According to r²SCAN+rVV10 with HSE06 band edges, the C(100) [Fd-3m]/KI(100) [Fm-3m] heterointerface has a valence offset (film less substrate) of -0.0328 eV and a conduction offset (film less substrate) of 0.561 eV.

According to r²SCAN+rVV10 with HSE06 band edges, the Bi2MoO6(110) [Pca2_1]/BeTe(100) [F-43m] heterointerface, lattice match 2 has a valence offset (film less substrate) of -2.78 eV and a conduction offset (film less substrate) of -2.12 eV.